Computed values

| compound | space group | method | average Bader volume of La [Å³] | average Bader volume of V [Å³] | average Bader volume of Pt [Å³] | average Bader volume of Ge [Å³] |
|---|---|---|---|---|---|---|
| La2VPt3Ge4 | P-4m2 | r2SCAN | 21.2 | 13.2 | 23.7 | 17.2 |